| crystal | symmetry | method | max. atomic moment [μ_B] | net magnetization [T] | absolute spin polarisation at the Fermi level [%] | energy of the lowest non-ferromagnetic order relative to the ferromagnetic state [meV per magnetic atom] |
|---|---|---|---|---|---|---|
| pyrochlore Pb$_{2}$Sb$_{2}$O$_{7}$ | - | DFT (r2SCAN) | 0.13 | 0.01 | 89 | 6 |
| Co$_{2}$Ni$_{3}$Zn$_{4}$ | P2/m, No. 10 | DFT (r2SCAN) | 2.04 | 0.00 | 0.0 | -7 |
| Li$_{2}$BaIr$_{3}$ | P6/mmm, No. 191 | DFT (PBE) | 0.44 | 0.00 | 0.0 | -2 |
| YNbSi | I4/mmm, No. 139 | DFT (r2SCAN) | 0.18 | 0.00 | 0.0 | -14 |